- single Pt atom on suspended single-layer 1T-ZrS2 with one V_S in the top face: r²SCAN+rVV10 (remark: not checked against measurements) ΔE‡ for downward passage through the sheet, relative to the landing site on the upper face 2.57 eV, Ea for penetration of the sheet from below, from the landing site 1.07 eV